Calculated properties

With PBEsol, we obtain for Y2Co8SiGe (Immm) a calculated band gap of 0.0 eV. Calculations on KIn2TiCl6 (R3) with PBEsol yield a lattice constant a of 7.442 Å, a lattice constant c of 18.02 Å, a density of 3.051 g/cm³, a mean distance to the nearest neighbour of 2.599 Å, a shortest distance from In to its first shell of neighbours of 3.072 Å and a longest distance from In to its first shell of neighbours of 3.207 Å. Calculations on CuIn<sub>4</sub>ScO<sub>8</sub> (F-43m) with MACE-MPA-0 (machine-learned potential) yield a longitudinal speed of sound in a polycrystal of 5.437 km/s, a transverse speed of sound in a polycrystal of 2.698 km/s and an elastic Debye temperature of 378.6 K. With HISS, we obtain for C<sub>5</sub>FeO<sub>5</sub> (C2/c) (-2% isotropic strain within the (001) plane) an electron effective mass of 3.43 electron masses.